Relaxed structures from a DFT study of the aqueous equilibrium [VO(H2O)5]²⁺ + C2H6O7P2²⁻ ⇌ [VO(C2H6O7P2)(H2O)3] + 2 H2O; ligand, in any protonation state: 1-hydroxyethane-1,1-diphosphonate

They can include metastable forms and fragments. Learned potentials proposed many of the starting structures.

A dissolved species (2 C, 12 H, 11 O, 2 P and 1 V atoms, doublet), relaxed in B3LYP-D4 in a continuum of water:
28
pbc="F F F"
V 0.317 0.973 1.647
O 0.814 1.307 -0.215
P 0.542 0.606 -1.548
O 1.277 -0.822 -1.366
O 0.976 1.32 -2.772
C -1.249 0.17 -1.59
C -1.609 -0.511 -2.913
O -1.926 1.423 -1.436
P -1.726 -0.884 -0.142
O -1.033 -0.317 1.104
O -1.117 -2.342 -0.416
O -3.204 -1.008 -0.061
H -2.676 -0.781 -2.917
H -1.417 0.179 -3.746
H -1.019 -1.425 -3.066
O 0.26 0.126 3.571
O 2.184 1.796 2.123
O 1.664 -0.932 1.442
O -0.545 2.242 2.053
H 1.455 -1.314 -2.186
H -2.879 1.279 -1.558
H -0.144 -2.355 -0.486
H 0.526 0.703 4.306
H 0.764 -0.699 3.673
H 2.647 1.437 2.899
H 2.831 1.803 1.398
H 1.702 -1.171 0.495
H 2.588 -0.804 1.707

A dissolved species (2 C, 10 H, 10 O, 2 P and 1 V atoms, doublet), relaxed in B3LYP-D4 in a continuum of water:
25
pbc="F F F"
V 1.925 0.613 -0.093
O 0.421 1.819 -0.514
P -1.05 1.544 -0.17
O -1.917 1.755 -1.488
O -1.667 2.331 0.935
C -1.059 -0.258 0.246
C -2.421 -0.919 0.125
O -0.083 -0.8 -0.674
P -0.274 -0.43 1.915
O 1.122 0.177 1.651
O -0.292 -1.816 2.445
O -1.084 0.532 2.893
H -2.805 -0.818 -0.9
H -3.135 -0.451 0.818
H -2.344 -1.987 0.376
O 2.813 -1.239 0.014
O 2.178 0.509 -2.135
O 3.103 1.586 0.307
H -1.516 1.415 -2.308
H -0.035 -1.767 -0.583
H -1.34 1.377 2.439
H 2.914 -1.782 -0.786
H 2.484 -1.828 0.715
H 1.387 0.655 -2.681
H 2.677 -0.217 -2.548

A dissolved species (2 C, 14 H, 12 O, 2 P and 1 V atoms, doublet), relaxed in B3LYP-D4 in a continuum of water:
31
pbc="F F F"
V -1.155 1.907 0.309
O 3.668 -1.947 -0.066
P 2.648 -1.018 0.514
O 2.473 0.267 -0.484
O 2.845 -0.452 1.896
C 0.997 -1.892 0.482
C 0.477 -2.081 -0.942
O 1.169 -3.157 1.139
P -0.181 -0.955 1.539
O -0.09 0.49 1.034
O 0.473 -1.003 2.987
O -1.574 -1.499 1.576
H -0.508 -2.57 -0.929
H 1.179 -2.719 -1.5
H 0.395 -1.124 -1.469
O -1.569 0.663 -1.577
O -2.808 0.829 0.889
O 0.585 2.334 -0.691
O -1.144 3.032 1.424
O -2.319 3.115 -0.96
H 2.7 0.057 -1.406
H 1.812 -3.678 0.631
H 1.439 -0.762 2.892
H -1.829 -0.256 -1.405
H -0.84 0.612 -2.216
H -3.562 0.791 0.278
H -2.571 -0.106 1.14
H 0.547 2.606 -1.623
H 1.253 1.607 -0.616
H -2.139 4.07 -0.956
H -2.37 2.837 -1.889

A dissolved species (2 C, 12 H, 11 O, 2 P and 1 V atoms, doublet), relaxed in B3LYP-D4 in a continuum of water:
28
pbc="F F F"
V -0.517 -1.998 0.455
O -0.714 -0.28 1.414
P -1.141 1.051 0.77
O -1.496 2.07 1.945
O -2.325 0.958 -0.141
C 0.341 1.773 -0.069
C -0.079 2.975 -0.913
O 1.243 2.252 0.934
P 1.159 0.461 -1.128
O 0.277 -0.776 -1.102
O 2.433 0.007 -0.228
O 1.588 0.995 -2.446
H -0.748 2.67 -1.728
H -0.6 3.714 -0.286
H 0.814 3.446 -1.348
O 0.002 -3.429 -0.995
O 1.46 -2.12 1.129
O -2.295 -1.64 -0.563
O -1.081 -3.07 1.483
H -0.776 2.237 2.579
H 1.676 1.506 1.379
H 3.228 0.564 -0.286
H -0.662 -4.113 -1.184
H 0.208 -3.005 -1.845
H 2.025 -1.393 0.777
H 1.547 -2.089 2.096
H -2.502 -0.66 -0.509
H -3.063 -2.106 -0.193

A dissolved species with 12 outer waters (2 C, 36 H, 23 O, 2 P and 1 V atoms, doublet), relaxed in B3LYP-D4 in a continuum of water:
64
pbc="F F F"
V 0.206 0.809 1.662
O 0.988 1.122 -0.104
P 0.924 0.476 -1.489
O 1.915 -0.771 -1.494
O 1.21 1.439 -2.603
C -0.725 -0.316 -1.701
C -0.824 -1.007 -3.064
O -1.65 0.75 -1.535
P -1.016 -1.503 -0.316
O -0.744 -0.768 0.995
O 0.078 -2.664 -0.501
O -2.369 -2.142 -0.368
H -1.808 -1.481 -3.179
H -0.695 -0.266 -3.864
H -0.051 -1.779 -3.171
O -0.159 0.122 3.584
O 1.72 2.022 2.384
O 1.942 -0.739 1.978
O -0.952 1.909 1.682
H 2.752 -0.622 -0.94
H -2.503 0.564 -2.02
H 0.956 -2.306 -0.763
H 0.63 0.136 4.169
H -0.552 -0.796 3.646
H 2.14 1.674 3.203
H 2.46 2.183 1.733
H 1.643 -1.683 2.029
H 2.678 -0.702 1.329
O 3.904 -0.276 0.097
H 3.982 0.702 0.249
H 4.8 -0.627 -0.016
O 0.986 -3.282 2.227
H 0.201 -3.046 2.773
H 0.635 -3.36 1.322
O -4.268 -2.283 -2.322
H -3.547 -2.288 -1.647
H -3.956 -2.872 -3.025
O -1.179 -2.34 3.692
H -2.015 -2.436 3.158
H -1.381 -2.693 4.572
O -3.94 0.42 -2.86
H -4.106 -0.549 -2.801
H -3.596 0.594 -3.768
O 2.786 3.495 -1.661
H 2.23 2.788 -2.069
H 3.478 3.682 -2.313
O -3.396 -2.536 2.151
H -3.807 -3.413 2.176
H -3.078 -2.427 1.221
O -2.738 1.089 -5.254
H -1.96 1.615 -4.94
H -3.256 1.704 -5.794
O 3.721 2.372 0.614
H 4.483 2.881 0.931
H 3.415 2.824 -0.22
O 2.463 0.344 4.419
H 2.577 -0.261 3.651
H 3.15 0.127 5.065
O -0.608 2.569 -4.324
H -0.053 2.919 -5.037
H 0.023 2.137 -3.699
O -1.567 3.271 4.104
H -1.371 2.812 3.262
H -1.206 2.681 4.782

A dissolved species with 12 outer waters (2 C, 34 H, 22 O, 2 P and 1 V atoms, doublet), relaxed in B3LYP-D4 in a continuum of water:
61
pbc="F F F"
V 1.078 1.846 -0.758
O -0.482 3.056 -1.105
P -1.955 2.624 -0.956
O -2.627 2.684 -2.381
O -2.772 3.354 0.059
C -1.803 0.842 -0.478
C -3.078 0.035 -0.658
O -0.721 0.403 -1.308
P -1.123 0.812 1.237
O 0.263 1.456 1.036
O -1.073 -0.548 1.864
O -2.047 1.748 2.125
H -3.402 0.068 -1.708
H -3.882 0.441 -0.026
H -2.906 -1.012 -0.371
O 2.115 0.095 -0.576
O 1.336 1.66 -2.778
O 2.197 2.903 -0.38
H -1.967 2.657 -3.144
H -0.621 -0.598 -1.359
H -2.394 2.52 1.6
H 2.29 -0.353 -1.438
H 1.693 -0.625 -0.003
H 0.59 2.01 -3.335
H 1.499 0.727 -3.072
O 2.894 -2.045 2.79
H 3.417 -1.264 2.471
H 3.531 -2.734 3.03
O 3.915 0.289 1.816
H 3.522 0.287 0.924
H 3.262 0.792 2.361
O -0.213 -2.159 -1.61
H -0.991 -2.759 -1.474
H 0.335 -2.288 -0.805
O -2.39 -2.963 1.705
H -2.045 -2.044 1.68
H -1.822 -3.388 2.388
O -0.701 2.779 -4.174
H -0.817 2.691 -5.133
H -0.405 3.709 -3.997
O 0.524 -1.254 4.091
H -0.018 -0.918 3.347
H 1.374 -1.532 3.685
O 0.072 5.063 -2.958
H -0.04 4.473 -2.18
H 1.022 5.253 -2.995
O 1.078 -1.891 0.775
H 0.3 -1.505 1.238
H 1.731 -2.119 1.478
O -0.69 -3.805 3.781
H 0.027 -4.391 3.496
H -0.249 -2.942 3.961
O 1.892 1.482 3.286
H 1.298 1.549 2.506
H 1.522 0.737 3.792
O -2.325 -3.722 -0.914
H -2.337 -3.526 0.06
H -2.167 -4.675 -0.982
O 1.831 -0.968 -3.057
H 2.369 -1.468 -3.689
H 1.085 -1.547 -2.784
